compound  symmetry  functional  volume [Å³ per atom]
TiGe  P4/mmm  DFT (PBEsol)  15.3
SnGeTe₃  P2₁/c  r2SCAN+rVV10  33.5
NaBa₂O₆Br  Fm-3m  MACE-MPA-0 (machine-learned potential)  14.3
CoRuCu16  C2/m  MACE-MPA-0 (machine-learned potential)  12.1